compound  case  theory  binding energy of one added F atom [eV]  volume that one added F atom takes up [Å³]  change of the cell's net moment with one F atom added [μB]
chernovite-(Y) (YAsO<sub>4</sub>)  fluorine interstitial  r2SCAN  -0.25  4.1  1